Computed values

A Zn atom (bonded to 5 O; 3.99 Å from the defect) at an O vacancy (charge 0; the missing O was bonded to 1 In, 1 Ga and 1 Zn; nearest metals Ga at 1.5 Å, Zn at 1.8 Å, In at 1.8 Å, In at 3.4 Å and Zn at 3.4 Å) in a-InGaZnO4 obtained at a quenching rate of 3 K ps⁻¹ was studied in HSE06 on r2SCAN geometries (remark: such values missed their lab check; a learned potential made the glass), where its ⁶⁷Zn C_Q equals 18.7 MHz.